SnPtS4 (P3m1) / rVV10 / calculated lowest direct bandgap 1.317 eV
SiGe (No. 44) / SCAN / calculated lowest direct bandgap 1.342 eV
Zr2Au2Rb2PN3 (No. 42) / vdW-DF-cx / calculated lowest direct bandgap 0.737 eV
ZrHfGe2O8 (No. 3) / PBE / volume per atom 12.6 Å³/atom
hcp Zn (P63/mmc) / PBEsol / average DOS within approximately ±0.2 eV of the Fermi level 0.183 states/eV per atom / Fermi velocity averaged over the Fermi surface 14.37 10⁵ m/s / melting point 660.8 K; vs measured: melting point 692 K (0.08% Pb)
TiRuPt2Si4 (No. 6), at a pressure of 12 GPa / PBE / average DOS within approximately ±0.2 eV of the Fermi level 0.535 states/eV per atom
Ga3Al3N5As (Cm), +1% biaxial strain in the (010) plane / PBE / volume per atom 13.0 Å³/atom
Ti2ZrPb3O9 (No. 99), +1% uniaxial deformation along [110] / PBE / a-axis lattice constant 3.944 Å / c 13.82 Å / density 7.359 g/cc / average nearest-neighbor distance 2.038 Å / minimum first-shell distance around O 1.743 Å / longest O–neighbour distance in the first coordination sphere 2.077 Å
wurtzite GaN (P63mc), +1% uniaxial strain along [11-20] / PBEsol / lowest zone-center optical phonon frequency (negative if imaginary) 136.1 cm-1 / mean electronic dielectric constant ε_∞ 5.928 / mean long-wavelength refractive index 2.435; vs measured: unstrained GaN (wurtzite, P63mc): electronic permittivity 5.35 (high-frequency), refractive index 2.35 (at 1000 nm)
NbTiC2 (No. 123) / r2SCAN / single-crystal elastic constant C13 119.6 GPa / single-crystal elastic constant C33 645.5 GPa / single-crystal elastic constant C44 200.4 GPa / Hill-averaged Poisson ratio 0.198 / speed of sound (longitudinal, polycrystalline) 9.558 km/s / polycrystalline transverse sound velocity 5.864 km/s
HfVS4 (P-6m2), on the lattice of MoVS4 / PBE+D3(BJ) / average nearest-neighbor distance 2.401 Å / ⟨d_NN⟩ (Hf site, 6-fold coordination) 2.466 Å
HfTi3N4 (P4/mmm), +1.5% biaxial strain in the (100) plane / MACE-MPA-0 (machine-learned potential) / volume per atom 10.4 Å³/atom
BeHgS2 (No. 123) / PBE+D3(BJ) / average DOS within approximately ±0.2 eV of the Fermi level 0.248 states/eV per atom / Fermi velocity averaged over the Fermi surface 6.829 10⁵ m/s
Ru2P (P-62m) / SevenNet-l3i5 (machine-learned potential) / arithmetic mean of the Voigt and Reuss shear moduli 28.73 GPa / Young's modulus E in the Hill approximation 83.04 GPa / single-crystal elastic constant C11 307.0 GPa / single-crystal elastic constant C12 287.9 GPa / single-crystal elastic constant C13 200.6 GPa / single-crystal elastic constant C33 298.9 GPa
Ni2SeS (No. 187), shear strain of +5.4% between the [1-100] and [0001] directions / PBE / calculated band gap 0.00 eV
GaIn3PSb3 (No. 25), +2.4% uniaxial deformation along [001] / r²SCAN+rVV10 / strain-induced change in total energy 2.254 meV/atom / applied uniaxial stress (σ > 0 for tension) 1.054 GPa
Ru2SrBaO6 (No. 44) / LAK / calculated band gap 0.00 eV
tungsten(IV) selenide (WSe2), sheet, at the lattice parameters of WS2 / PBE / average nearest-neighbor distance 2.526 Å / separation of the outermost nuclei along the surface normal 3.463 Å / ⟨d_NN⟩ (Se site, 3-fold coordination) 2.526 Å
Ge3HfTi2O9 (P4mm) / PBE / electron band mass 0.43 m_0
MoWNb2 (No. 35) / PET-MAD-S 1.6 (machine-learned potential) / volume per atom 17.0 Å³/atom
NbZrPbBaO6 (No. 99), at a pressure of 5 GPa / r2SCAN / a-axis lattice constant 4.094 Å / c 8.199 Å / density 7.547 g/cc / average nearest-neighbor distance 2.196 Å / ⟨d_NN⟩ (Nb site, 6-fold coordination) 2.035 Å
In3AlN4 (Pm) / PBE0@PBE / calculated lowest direct bandgap 1.976 eV
Pb3SnSe4 (No. 65), biaxially strained by +1.5% in the (001) plane, cell otherwise fixed / CHGNet 0.3.0 (machine-learned potential) / strain-induced change in total energy 3.314 meV/atom / average in-plane stress (σ_xx + σ_yy)/2 (tensile > 0) 1.163 GPa
Be4Se3S (No. 215) / PBE / a-axis lattice constant 5.105 Å / density 3.807 g/cc / average nearest-neighbor distance 2.179 Å / minimum first-shell distance around S 2.147 Å / longest S–neighbour distance in the first coordination sphere 2.147 Å